Formula	Space group	Case	Method	Remark	Result
Sr2CaP4	Fdd2	evaluated at temperature T = 300 K	r2SCAN+rVV10	-	a-axis lattice thermal conductivity 2.5 W/m-K; lattice thermal conductivity along the b axis 1.8 W/m-K; lattice part of the thermal conductivity along c 2.6 W/m-K
La2Al2GeS8	Cmc2_1	-	r²SCAN	without LO-TO splitting	highest-frequency Γ mode without LO–TO splitting 501 cm^-1
La3GeSe6	Cmc2_1	-	r2SCAN+rVV10	-	ΔEf -1.76 eV atom⁻¹
cesium 5-azidotetrazolate	P2_12_12_1	-	r²SCAN	-	average on-site force constant of Cs 26 N/m; average on-site force constant of C 814 N/m; average on-site force constant of N 644 N/m